DFT results

RPBE at r²SCAN's lattice predicts that the Be-Zr pair (Be_Al–Zr_Al) in wurtzite AlN (charge state +1, C1 symmetry) has a mean distance from Be to 3 N neighbours (for the defect's Be) of 1.705 Å.